DFT results

When HgLiCsS2 (space group Cmme, #67) is calculated with r2SCAN meta-GGA, the net magnetic moment is 0.00 μB per atom.
We ran r2SCAN meta-GGA on CuMnLi3P2 (space group P4/nmm, #129) and found that its net magnetic moment is 0.00 μB per atom.
When defect pyrochlore TaKO3 is calculated with HSE06 hybrid DFT, the net magnetic moment is 0.00 μB per atom.
We ran DFT (PBEsol) on La2CdAl3 (space group Pmm2) and found that its net magnetic moment is 0.00 μB per atom.
We ran DFT (PBE) on rhombohedral Al4C3 (space group R-3m) and found that its net magnetic moment is 0.00 μB per atom.
We ran r2SCAN meta-GGA on FeLaSiH (space group P4/nmm, #129) and found that its net magnetic moment is 0.00 μB per atom.
When Mn3Al5 (space group I4/mmm) is calculated with r2SCAN meta-GGA, the net magnetic moment is 0.35 μB per atom.
We ran DFT (PBE) on tetragonal RbO2 (space group I4/mmm) and found that its net magnetic moment is 0.33 μB per atom.
When FeO2H (space group R3m, #160) is calculated with r2SCAN+rVV10, the net magnetic moment is 0.00 μB per atom.
We ran r2SCAN meta-GGA on LiCoSCl (space group I212121) and found that its net magnetic moment is 0.00 μB per atom.
When MoK2TeF5 (space group P-1, #2) is calculated with r2SCAN+U, the net magnetic moment is 0.00 μB per atom.
When CrAsTe3 (space group Pmc21) is calculated with r2SCAN+rVV10, the net magnetic moment is 0.00 μB per atom.
We ran optB86b-vdW on TaTeSe (space group R3m) and found that its net magnetic moment is 0.00 μB per atom.
We ran HSE06 hybrid DFT on ordered Na0.5Li0.5CO2 (space group P1, #1) and found that its net magnetic moment is 0.00 μB per atom.
We ran DFT (PBE) on HfOF2 (space group P21/c) and found that its net magnetic moment is 0.00 μB per atom.
We ran DFT (PBE) on Ni2Co2MgB4 (space group P-4m2, #115) and found that its net magnetic moment is 0.00 μB per atom.
We ran r2SCAN+D4 on ordered BiOBr0.5Cl0.5 (space group P4mm, #99) and found that its net magnetic moment is 0.00 μB per atom.
When AlLiSiTe4 (space group I-4, #82) is calculated with HSEsol, the net magnetic moment is 0.00 μB per atom.
We ran r2SCAN+rVV10 on defect pyrochlore NaSbO3 and found that its net magnetic moment is 0.00 μB per atom.
We ran r2SCAN meta-GGA on BiNaS2 (space group I4_1/amd, #141) and found that its net magnetic moment is 0.00 μB per atom.
When K2CsP (space group P6_3mc, #186) is calculated with r2SCAN meta-GGA, the net magnetic moment is 0.00 μB per atom.
When GaRh4Co3 (space group Im-3m, #229) is calculated with DFT (PBE), the net magnetic moment is 1.16 μB per atom.
When HgSO4 (space group Pmn2_1, #31) is calculated with HSE06 hybrid DFT, the net magnetic moment is 0.00 μB per atom.
We ran HSE06 hybrid DFT on Ni3Na5F18 (space group C2, #5) and found that its net magnetic moment is 0.04 μB per atom.